First-principles data

| Crystal | Space group | Functional | Remark | Volume per atom [Å^3/atom] |
|---|---|---|---|---|
| AcBLi2S4 | I-42m | r2SCAN meta-GGA | - | 19.0 |
| Cl2PSbSr4 | P2/m | TM | - | 31.6 |
| SSe4TeTi3 | Cm | BEEF-vdW | - | 24.4 |
| GeSi7C2 | Cm | DFT (PBEsol) | - | 16.3 |
| Cs2Rh2S3Se | Cm | MACE-MPA-0 (machine-learned potential) | - | 23.8 |
| Al3Cu2 | C2/m | r2SCAN meta-GGA | - | 13.8 |
| Al2As2Ga5In3Sb8 | Pm | PET-OMat-S+D3(BJ) (machine-learned potential) | - | 29.5 |
| Mo3Nb3W2 | P-1 | DFT (PBEsol) | doubtful: it relaxed to a cell whose proportions differ from the given one's by over 8% | 16.1 |
| GeO12Si3Zn4 | P-1 | DFT (PBEsol) | - | 8.6 |
| CdF6Hf | Fm-3m | r2SCAN+D3(BJ)-ATM | - | 18.7 |
| Hg2S3Te2Zn3 | Cm | r2SCAN meta-GGA | - | 25.5 |
| Ce2CoNNi | P4/mmm | SevenNet-l3i5 (machine-learned potential) | - | 17.4 |
| KNaH2 | P4/mmm | CHGNet 0.3.0 (machine-learned potential) | - | 19.0 |
| AgAl6 | I4/mmm | r2SCAN+D4 | - | 15.9 |
| BiNPr2 | P4/nmm | MACE-MPA-0 (machine-learned potential) | - | 26.8 |
| Mg3Hf2 | R-3m | r2SCAN meta-GGA | - | 22.7 |
| CdMgTe2 | I-42d | HSE06 hybrid DFT | - | 34.5 |
| Mo2Pd2TiV | Imma | SevenNet-0 (machine-learned potential) | - | 15.3 |
| CoMoRhTa | Fmmm | DFT (PBEsol) | - | 14.0 |
| Hf3N | P6322 | r2SCAN meta-GGA | - | 17.4 |
| ScAgTe2 | P-3m1 | r2SCAN meta-GGA | - | 26.5 |
| CdCu2S2SiTe2 | Fmm2 | DFT (PBEsol) | - | 22.7 |
| Y2GaSn2 | C2/m | HSEsol | - | 24.7 |
| TaNbW6 | Pmmm | r2SCAN meta-GGA | - | 16.3 |